[DFT-PBEsol] SnInPt4Ir2 [P4/mmm]: bulk modulus = 248 GPa
[DFT-r2SCAN] W3Ta [Immm]: bulk modulus = 290 GPa
[r2SCAN+rVV10] Nb2I5Br [Pmmn]: bulk modulus = 15 GPa
[r2SCAN+D4] GeSiTe3 [P-31m]: bulk modulus = 28 GPa
[DFT-r2SCAN] Hf4Al4C7 [P-3m1]: bulk modulus = 211 GPa
[r2SCAN+rVV10] Zn7(CN2)6(OH)F [Cm]: bulk modulus = 69 GPa
[r2SCAN+rVV10] As2TeO8 [Cc]: bulk modulus = 117 GPa
[r2SCAN+rVV10] Sn7Au6Si3P12 [R3]: bulk modulus = 75 GPa
[r2SCAN+U+rVV10] Na2TiCl6 [P-3m1]: bulk modulus = 24 GPa
[DFT-r2SCAN] Zr7Sc20N26 [R3m]: bulk modulus = 219 GPa
[DFT-r2SCAN] NaSbSe2 [Fd-3m]: bulk modulus = 42 GPa
[DFT-r2SCAN] BeMgGe2As4 [I-4]: bulk modulus = 67 GPa
[DFT-PBEsol] AgPdCaLiSb2 [R3m]: bulk modulus = 64 GPa
[r2SCAN+U] oxovanadium(IV) sulfate [P4]: bulk modulus = 55 GPa
[r2SCAN+U] NiMg2O4 [Imma]: bulk modulus = 160 GPa
[r2SCAN+rVV10] Na9CoSi6O18 [R-3]: bulk modulus = 108 GPa